First-principles data

When intermetallic NaPtGa2 (space group R-3m) is calculated with r²SCAN+rVV10, the heat of formation is -0.47 eV/atom.